MACE-MPA-0 (machine-learned potential) run on Cd₂ZnHgSSe₃ (space group Pm, no. 6) finished: mean atomic volume = 28 Å³/atom
DFT (PBE) run on ZrTiCS (space group R3m), (11-20) surface, 8.4 Å film finished: computed Eg = 0.0 eV
rSCAN run on cotunnite-type SrH2 (space group Pnma) finished: computed Eg = 3.6 eV
PBE+D3(BJ) run on W₃MoS₆Se₂ (space group Cm, no. 8), 2D sheet, 2 layers (remark: doubtful) finished: conduction-band effective mass = 0.56 m_0
DFT (PBEsol) run on fcc copper, (001) facet, 7.1 Å film finished: electron work function = 4.7 eV [experimental value: work function = 4.6 eV (single crystal, (001) face)]
PBE0@PBE run on Pb₃SnO₄ (space group Pm, no. 6), 2D sheet, 1 layer (remark: doubtful) finished: ionization potential = 6.1 eV
DFT (r2SCAN) run on Mg5Zn3 (space group Amm2) finished: mean atomic volume = 18 Å³/atom
DFT-LDA run on ScGaAlInO₆ (space group R3, no. 146), Hg_Al defect, 1 in 4 finished: a-axis length = 5.169 angstrom, lattice parameter c = 13.76 angstrom, average bond length at the dopant site (6 nearest neighbors) = 2.214 angstrom, change in cell volume per atom = 3.437 %
DFT (r2SCAN) run on Rb2Zn3GeAs4 (space group C222), S substituting for As, 25% S finished: density of states within about 0.4 eV of the Fermi energy = 0.147 states/eV per atom
PBE+D4 run on Cd4SSeTe2 (space group R3m), neutral Se vacancy, 32-atom cell, from the pure elements finished: formation enthalpy = 2.6 eV
r2SCAN+D4 run on Mg (space group Fm-3m), (311) surface, 8.1 Å film finished: density of states within about 0.2 eV of the Fermi energy = 0.460 states/eV per atom
DFT-LDA run on B2 ruthenium monosilicide, (110) facet, 16.5 Å film (remark: doubtful: it includes the strain energy of another functional's geometry) finished: surface formation energy = 2.0 J m⁻²